First-principles data

Co2LiSi (Fm-3m, cubic)
functional: HSE
K_0: 198 GPa

CdZn4SeTe4 (Imm2, orthorhombic)
functional: SG4
K_0: 51 GPa